DFT results

We ran HSE06 hybrid DFT on near-interface oxygen vacancy in a-HfO₂/a-InGaZn₄O₇ (5.4 Å into the amorphous HfO2 from interface 1) (remark: one site in one model; shallow levels aren't counted; the defect moves or rebonds away from this site; a lower structure may be missing) and found that its stable charge across the gap of amorphous InGaZn4O7 is 2 e. We ran HSE06 hybrid DFT on O vacancy with 2 added F atoms near the amorphous Al₂O₃/amorphous InGaZn₄O₇ interface (0.2 Å into the amorphous InGaZn4O7 from interface 2) (remark: one site in one model; shallow levels aren't counted) and found that its stable charge across the gap of amorphous InGaZn4O7 is 0.00 e.